{"compound": "cubic nickel diarsenide", "method": "r²SCAN + SOC", "remark": "The undoped crystal's own electrons and holes change the coefficient by 10 μV/K or more up to 10²¹ per cm³ at 300 K, up to 10²¹ at 600 K and up to 10²¹ at 900 K, and the second set's often at heavier doping and lower temperature too. Those values hang on the overlap, and on giving electrons and holes the same relaxation time. r2SCAN can close a real gap. HSE06 gives these bands no gap", "Seebeck coefficient α at 300 K without doping [μV K⁻¹]": 28, "Seebeck coefficient α at 600 K without doping [μV K⁻¹]": 40, "Seebeck coefficient α at 900 K without doping [μV K⁻¹]": 40}